Calculated properties

Compound & System & Method & Remark & Harmonic wavenumber [cm-1] & Harmonic wavenumber with D in place of H [cm-1] \\
\hline
hydroxylated α-cristobalite SiO$_{2}$(101) (single silanols, 4.9 OH/nm²) & band of the Si-O stretch of O bonded to Hf and Si (mixed with the O-C stretch of CH3 bonded to O; one mode per cell) at the reacting site after the step O-H* + Hf(OMe)4 → O-Hf(OMe)3* + MeOH, 1.6 nm² surface cell & r²SCAN+rVV10 & such values missed their lab check in r2SCAN+rVV10; the product may have lower forms & 1044 & 1033 \\